Within r²SCAN+rVV10, antipolar orthorhombic (Pbca) ZrO2 with N on 3.12% of the anion sites and compensating vacancies on 1.56% of the O sites (clamped to the polar phase's (001) plane at 0% biaxial strain, in its own lowest orientation, Zr32O61N2 cell) (remark: not checked against measurements) is found to have a calculated VBM–CBM gap (counting any defect levels) of 3.58 eV.

Within r2SCAN, an O atom (bonded to 4 In; 3.92 Å from the defect) at an O vacancy holding two H (charge 0; as two H on metals; the missing O was bonded to 3 In; nearest metals In at 1.8 Å, In at 2.3 Å, In at 2.4 Å, In at 3.1 Å and In at 3.3 Å) in a-In-Zn-O (cation ratio In:Zn = 5:1) (remark: not checked against measurements; a learned potential made the glass; with the core hole its sign may differ) is found to have a ΔE_B(O 1s, initial state) with respect to the pristine-film O average of 0.27 eV and an O 1s BE shift (initial state only, same atom, defective minus pristine) of 0.08 eV.

Within harmonic transition-state theory on optB88-vdW//rev-vdW-DF2, the reaction MoO2(acac)2* → MoO(acac)2* + O* on Mo(110) precovered with 9.1 CO per nm² (1.75 nm² cell, acac: acetylacetonate) (remark: the same calculation in rev-vdW-DF2 missed its lab check on clean surfaces' barriers; the barrier may be too high, as the path starts above the reactants' lowest state; may be too fast, as any rise to the separated fragments isn't counted) is found to have a log10 k_fwd (s⁻¹) at 200 °C of 5.2, a log10 k_fwd (s⁻¹) at 300 °C of 6.4, a log10 k_fwd (s⁻¹) at 400 °C of 7.2 and a log10 of the reactive sticking coefficient at 300 °C, neglecting site blocking by the layer of 0.0.

Within HSE06, the Si–Al complex (Si(B)–Al(B)) in hexagonal boron nitride (at the measured lattice, charge 0, spin 1/2, about C1 symmetry, nucleus: Si with 3 N at 1.68 to 1.71 Å, part of the defect and with the most spin) (remark: the isotropic part lacks core polarization) is found to have a ²⁹Si HFC A_xx (principal value of smallest magnitude) of -709 MHz, an intermediate-magnitude principal value of the ²⁹Si hyperfine tensor of -710 MHz and a silicon-29 hyperfine interaction along the principal axis of strongest coupling of -888 MHz.

Within r²SCAN ΔSCF on r²SCAN+rVV10 geometries, a surface Si atom (bonded to 3 N and H; 0.3 Å below the adsorbate-free surface's top heavy atom) beside intact adsorbed GeH4 on adsorbate-free β-Si3N4(0001) (adsorbed at an areal density of 0.67/nm²) (remark: its lab check passed, but had no case like this; the surface is metastable, as it has a lower form; at best metastable, as a reacted form is lower) is found to have a BE(Si 2p3/2) relative to E_vac of the surface prior to adsorption (single-line experimental calibration) of 106.87 eV, a Si 2p3/2 core-level shift with respect to the substrate line of 0.07 eV, an initial-state contribution to the substrate-referenced silicon 2p3/2 binding-energy shift of 0.17 eV and a final-state term of ΔE_B(Si 2p3/2) relative to the substrate peak of -0.10 eV.

Within r2SCAN, ordered Be-for-Cu substitution (1 per 16 Cu sites) in copper [Fm-3m] (Cu15Be cell with Im-3m symmetry, no net charge) is found to have a mean lattice parameter ⟨a⟩ (host-cell basis) of 3.554 Å.

Within r²SCAN on HSE06 geometries, the Y–Ta complex (Y(Hf)–Ta(Hf)) in monoclinic hafnium oxide [P2_1/c] (charge +1, spin 1/2, about C1 symmetry, nucleus: Hf with 7 O at 2.03 to 2.29 Å, 2.14 Å from the atom with the most spin) is found to have a local spin population from Voronoi analysis of -0.014 electrons.

A C atom (in C5HF6O2; bonded to H and 2 C) of reacted hexafluoroacetylacetone (enol) (split into C5HF6O2 (on Zn) and H (on O)) on wurtzite ZnO(10-10) hydroxylated to 3.0 terminal and 3.0 bridging OH plus 3.0 adsorbed H2O per nm² (adsorbed at an areal density of 0.75/nm²) was studied in PBEsol ΔSCF on r²SCAN+rVV10 geometries (remark: its lab check passed, but had no case like this; other products may be lower), where its BE(C 1s) relative to E_vac of the surface prior to adsorption (single-line experimental calibration) equals 289.51 eV.

inward diffusion of N at the Si-terminated NbSi2(10-12) surface (the most weakly bound atom of an adsorbed layer of 9.8 N atoms/nm² (10 per cell), with the others left on the surface, from its most stable site up to 2.15 Å deep to that 2.15 to 4.3 Å deep) was studied in r²SCAN+rVV10 + harmonic transition-state theory on rescaled rev-vdW-DF2 geometries and vibrations (remark: not checked against measurements; the layer reconstructs the surface, and other reconstructions may be lower), where its common logarithm of the first-order rate constant (s⁻¹) at 200 °C equals -7.9, its common logarithm of the first-order rate constant (s⁻¹) at 300 °C equals -4.2 and its common logarithm of the first-order rate constant (s⁻¹) at 400 °C equals -1.6.

Within r2SCAN, an O atom (bonded to 1 In and 2 Ga; 3.05 Å from the defect) at an O vacancy with one H 2.5 Å away (charge -1; as H on metal; the missing O was bonded to 2 In and 2 Zn; the metals nearest to the vacant site are In at 1.7 Å, Zn at 1.8 Å, In at 2.1 Å, Zn at 2.3 Å and Ga at 3.4 Å) in amorphous InGaZnO4 of low density (5.24 g/cm³) (remark: not checked against measurements; a learned potential made the glass; it may ionize in a larger cell; metals trap two of the electrons, and in HSE06 such forms are almost never as stable as charge +1; without the cell's charged background, about 0.2 eV higher per unit of positive charge; with the core hole its sign may differ) is found to have a ΔE_B(O 1s, initial state) with respect to the pristine-film O average of -0.17 eV and an O 1s BE shift (initial state only, same atom, defective minus pristine) of -0.19 eV.

Within HISS, an O vacancy near the interface of a SiO2 layer on the polar faces of GaN (6.1 Å into the amorphous SiO2 from interface 1, the Ga face, (0001), of GaN against SiO2, total charge 0, reaction: Si-Si + HF → Si-F + H-Si) (remark: one path at one site in one model; may include a change elsewhere in the stack; not checked against measurements) is found to have an IS energy referenced to the separated reactants, neutral site and gas-phase HF of -0.04 eV, an E_TS relative to neutral site + HF(g) of 1.11 eV and an E_FS − E(site⁰) − E(HF, gas) of -3.21 eV.

An ordered monolayer of the amine C12H27N (R-NH2 → RNH2*, R = dodecyl) on bare Ti(0001) (3.85 molecules per nm², 2 per cell) was studied in BEEF-vdW on rev-vdW-DF2 geometries (remark: not checked against measurements; r2SCAN+rVV10's magnetism here may be an artefact; without spin, though the layer may be magnetic), where its grafting energy per molecule from the vapour onto the ungrafted surface (favourable when negative) equals -1.62 eV.

Within RPBE//rev-vdW-DF2, the reaction Ir(CH2CHCH2)(CO)3(g) + 7/4 O2(g) → Ir(s) + CH2CCH2(g) + 3 CO2(g) + 1/2 H2O(g) (remark: this method missed its lab check, putting depositions too far uphill) is found to have a ZPE-uncorrected reaction energy (electronic energies only) of -7.29 eV, a free energy change of the reaction at 200 °C, 1 bar of each gas of -8.22 eV, a free energy change of the reaction at 300 °C, 1 bar of each gas of -8.42 eV and a free energy change of the reaction at 400 °C, 1 bar of each gas of -8.61 eV.

Within r²SCAN molecular dynamics, the recoil ejection of Cl from the surface of initially bare TiN(111), ending in Ti, then modified (N replaced by 3 Cl: 1.1 per nm²) (single trajectory, topmost Cl bonded to 3 Ti atoms of the slab and given 5.44 eV of kinetic energy along the outward normal, 0.93 nm² supercell, T = 0 K) is found to have a maximum restoring force on the Cl atom of 2.37 eV/Å, a Cl rise at F_max of 0.78 Å, a θ_exit (from the surface normal, as the Cl comes clear) of 5 °, a tangential kinetic energy of the chlorine atom as it breaks free of the surface of 0.01 eV, a slab KE as Cl clears the surface of 0.09 eV and a greatest atomic displacement in the substrate at the instant the recoiling Cl escapes of 0.13 Å.

A Si atom (bonded to 4 O at 1.60 to 1.65 Å; 3.1 Å from the defect's centre; 1.7 Å into the amorphous SiO2 from the interface) at interstitial H (charge -1; 1.1 Å into the orthorhombic HfO2 from the interface) in a stack of orthorhombic HfO2(100)/amorphous SiO2 stack was studied in HSE06 ΔSCF (remark: atoms' shifts narrowly missed their lab check; one small model of the interface; the frozen core made Si's shifts 12% too large in test molecules), where its Si 2p chemical shift relative to the same atom in the absence of the defect equals -0.34 eV.

CO2 on O-precovered Rh(211) (7.5 O/nm²) (slab area 1.07 × 10⁻¹⁴ cm² per cell) was studied in optB88-vdW//rev-vdW-DF2 (remark: the same calculation in rev-vdW-DF2 missed its lab check on clean surfaces), where its adsorption energy (negative values indicate binding) equals -0.32 eV.